Computed values

Compound  Space group  System  Functional  Result
orthorhombic In5GaAs6  #38  -  GGA-PBEsol  lattice parameter along the a axis 16.59 Å; lattice parameter b 5.595 Å; c lattice constant 5.744 Å
hexagonal SnSSe  #186  antimony at the selenium position (Sb_Se), ε_biaxial = +1.6%, strain plane (0001) in the ordered-cell basis, Sb doping level 25%  PBE+D3(BJ)  lattice parameter along the a axis 3.814 Å; average nearest-neighbor distance at the 3-coordinate dopant site 2.789 Å; relative variation of the volume per atom -0.001 %